Computed values

Q: What does HSE06 give for neutral V_Ba (site 2 of 2) in tetragonal Ba8Sb5Te [I-4, #82] (28-atom supercell, referenced to the pure elements) (remark: doubtful: it includes the strain energy of another functional's geometry)?
A: The defect formation energy is 4.17 eV.

Task: estimate the PBEsol result for tetragonal IrPtGe4 [I4_1/amd, #141].
Answer: cell volume per atom 17.5 Å3/atom